Calculated properties

β-Si3N4 [P63/m], As on N's site, 6h N site, charge -2, As relaxed off the site, no free-carrier scattering, 1e20 defects/cm³ by HSE06 (partly with r2SCAN force constants) + T-matrix and Boltzmann transport (remark: the same calculation in r2SCAN missed its lab check on dopants that give free carriers; this method makes the pure crystal's conductivity far too high) → average mass-only phonon-defect scattering rate at 2 THz 0.80 ns⁻¹, average mass-only phonon-defect scattering rate at 3 THz 11 ns⁻¹, average mass-only phonon-defect scattering rate at 4 THz 77 ns⁻¹, average mass-only phonon-defect scattering rate at 6 THz 110 ns⁻¹, average mass-only phonon-defect scattering rate at 8 THz 73 ns⁻¹, average mass-only phonon-defect scattering rate at 12 THz 58 ns⁻¹
zinc-blende indium arsenide [F-43m], Pb_In center, net charge +1 per defect, number density 1 x 10^20/cm^3, scattering by free charge carriers excluded by PBEsol (partly with r2SCAN force constants) + T-matrix and Boltzmann transport (remark: the same calculation in r2SCAN missed its lab check on dopants that give free carriers; the host's gap nearly or wholly closes in this functional) → average mass-only phonon-defect scattering rate at 0.5 THz 0.059 ns⁻¹, average mass-only phonon-defect scattering rate at 1 THz 4.2 ns⁻¹, average mass-only phonon-defect scattering rate at 1.5 THz 16 ns⁻¹, average mass-only phonon-defect scattering rate at 2 THz 11 ns⁻¹
α-Al2O3 [R-3c], Pt on Al's site, charge -3, Pt relaxed off the site, no free-carrier scattering, 1e20 defects/cm³ by r2SCAN + T-matrix and Boltzmann transport (remark: this method missed its lab check on dopants that give free carriers) → average mass-only phonon-defect scattering rate at 2 THz 5.0 ns⁻¹, average mass-only phonon-defect scattering rate at 3 THz 91 ns⁻¹, average mass-only phonon-defect scattering rate at 4 THz 570 ns⁻¹, average mass-only phonon-defect scattering rate at 6 THz 82 ns⁻¹, average mass-only phonon-defect scattering rate at 8 THz 69 ns⁻¹, average mass-only phonon-defect scattering rate at 12 THz 43 ns⁻¹
ZnInGaO4 [R3m], Au on Zn's site, ordered model, charge +1, no free-carrier scattering, 1e20 defects/cm³ by HSE06 (partly with r2SCAN force constants) + T-matrix and Boltzmann transport (remark: the same calculation in r2SCAN missed its lab check on dopants that give free carriers; the real, disordered material conducts heat much less well) → average mass-only phonon-defect scattering rate at 1.5 THz 4.4 ns⁻¹
wurtzite ZnO [P63mc], C on O's site, charge +3, 1 unpaired electron, C relaxed off the site, like an interstitial beside a vacancy, no free-carrier scattering, 1e20 defects/cm³ by HSE06 (partly with r2SCAN force constants) + T-matrix and Boltzmann transport (remark: the same calculation in r2SCAN missed its lab check on dopants that give free carriers; leaves out scattering by the defect's spin or reorientation; rough, as an atom is too loosely held to be harmonic) → average mass-only phonon-defect scattering rate at 1.5 THz 0.0025 ns⁻¹, average mass-only phonon-defect scattering rate at 2 THz 0.0075 ns⁻¹, average mass-only phonon-defect scattering rate at 3 THz 0.056 ns⁻¹, average mass-only phonon-defect scattering rate at 4 THz 0.062 ns⁻¹
zinc-blende Ge0.5Si0.5, Rh_Ge center, ordered model, charge q = 0, spin moment 1 μB per defect, n_def = 1×10²⁰ cm⁻³ by HSE06 (partly with r2SCAN force constants) + T-matrix and Boltzmann transport (remark: the same calculation in r2SCAN missed its lab check; leaves out scattering by the defect's spin or reorientation; rough, as its electronic state depends on the k-points; the real, disordered material conducts heat much less well) → average mass-only phonon-defect scattering rate at 0.5 THz 0.0017 ns⁻¹, average mass-only phonon-defect scattering rate at 1 THz 0.030 ns⁻¹, average mass-only phonon-defect scattering rate at 1.5 THz 0.20 ns⁻¹, average mass-only phonon-defect scattering rate at 2 THz 1.0 ns⁻¹, average mass-only phonon-defect scattering rate at 3 THz 15 ns⁻¹, average mass-only phonon-defect scattering rate at 4 THz 10 ns⁻¹
c-silicon, Br_Si center, 1 × 10²⁰ cm⁻³ defects in the +2 charge state, 1 unpaired electron each, excluding scattering by free carriers by r2SCAN + T-matrix and Boltzmann transport (remark: this method missed its lab check on dopants that give free carriers; leaves out scattering by the defect's spin or reorientation; rough, as an atom is too loosely held to be harmonic) → average mass-only phonon-defect scattering rate at 1 THz 0.099 ns⁻¹, average mass-only phonon-defect scattering rate at 1.5 THz 0.61 ns⁻¹, average mass-only phonon-defect scattering rate at 2 THz 2.7 ns⁻¹, average mass-only phonon-defect scattering rate at 3 THz 60 ns⁻¹, average mass-only phonon-defect scattering rate at 4 THz 89 ns⁻¹, average mass-only phonon-defect scattering rate at 6 THz 44 ns⁻¹
bixbyite indium oxide, Fe_In center, site In (S6), q = +1, 4 unpaired electrons, free-carrier scattering off, N_def = 1×10²⁰/cm³ by HSE06 (partly with r2SCAN force constants) + T-matrix and Boltzmann transport (remark: the same calculation in r2SCAN missed its lab check on dopants that give free carriers; leaves out scattering by the defect's spin or reorientation; the change in the bonds probably reaches beyond the atoms calculated) → average mass-only phonon-defect scattering rate at 0.5 THz 0.0038 ns⁻¹, average mass-only phonon-defect scattering rate at 1 THz 0.059 ns⁻¹, average mass-only phonon-defect scattering rate at 1.5 THz 0.29 ns⁻¹, average mass-only phonon-defect scattering rate at 2 THz 0.98 ns⁻¹, average mass-only phonon-defect scattering rate at 3 THz 9.6 ns⁻¹, average mass-only phonon-defect scattering rate at 4 THz 22 ns⁻¹
zinc telluride [F-43m], P_Zn center, net charge +1 per defect, number density 1 x 10^20/cm^3, scattering by free charge carriers excluded by PBEsol (partly with r2SCAN force constants) + T-matrix and Boltzmann transport (remark: the same calculation in r2SCAN missed its lab check on dopants that give free carriers; from a small supercell, whose images affect the defect strongly) → average mass-only phonon-defect scattering rate at 0.5 THz 0.0073 ns⁻¹, average mass-only phonon-defect scattering rate at 1 THz 0.19 ns⁻¹, average mass-only phonon-defect scattering rate at 1.5 THz 2.8 ns⁻¹, average mass-only phonon-defect scattering rate at 2 THz 7.1 ns⁻¹